Within MACE-MPA-0 (machine-learned potential), VNbSe4(100) surface in Cmmm (13.0 Å film) is found to have a surface energy of 0.22 J/m².